Calculated properties

| compound | space group | system | method | energy separation between the chromium acceptor level and the closer band edge [eV] |
|---|---|---|---|---|
| orthorhombic GaO4Ta | Pnc2, orthorhombic | Cr-for-Ga substitution (CrGa) | derived from HSE06, and from the study of a defect (r2SCAN, against HSE06's band edges) | 0.39 |